DFT results

Compound  Space group  Case  Theory  Remark  Result
NiPdPtFe  Pmmm  +2% [010] uniaxial strain, lateral dimensions fixed  GGA-PBE  -  electronic DOS in a window of about ±0.2 eV centered on the Fermi energy 0.805 states/eV per atom; mean magnitude of the group velocity on the Fermi surface 3.150 10⁵ m/s; spin polarization near the Fermi level -57.61 %; largest atomic spin magnetic moment 3.310 μ_B; E_strain 4.980 meV atom⁻¹; axial stress under uniaxial loading (tensile positive) 5.595 GPa
Sr2RuSnO6  I4/m  -0.75% uniaxial strain along [110]  GGA-PBE  not the ground state  electronic DOS in a window of about ±0.2 eV centered on the Fermi energy 0.446 states/eV per atom; spin polarization near the Fermi level -99.72 %; largest atomic spin magnetic moment 1.410 μ_B; E_strain 0.648 meV atom⁻¹; axial stress under uniaxial loading (tensile positive) -1.445 GPa
tantalum dioxide  P42/mnm  lattice fixed to that of HfO2  r²SCAN  -  electronic DOS in a window of about ±0.2 eV centered on the Fermi energy 0.670 states/eV per atom
PbNbO3  Pm-3m  -  rSCAN  -  electronic DOS in a window of about ±0.2 eV centered on the Fermi energy 0.371 states/eV per atom